crystal, symmetry, method, reflectance at 450 nm [%], reflectance at 550 nm [%], reflectance at 633 nm [%], reflectance at 650 nm [%]
Ag2 Cu1 Zr1, Pmm2, r²SCAN, 49, 66, 70, 70
La2NiIrB2N2, P-4m2, r²SCAN, 37, 42, 38, 38
Ca2 In9 Y1, P4/mmm, r²SCAN, 78, 80, 81, 81
Cu1 Si4 Ti4, C2/m, r²SCAN, 43, 48, 52, 52
Ge1 La2 Zn7, P-4m2, r²SCAN, 57, 57, 58, 58
As, Pm-3m, r²SCAN, 94, 94, 93, 93
LuV2Al20, Fd-3m, r²SCAN, 65, 67, 69, 69
Pt3 Rh4 V1, I4/mmm, r²SCAN, 74, 75, 77, 77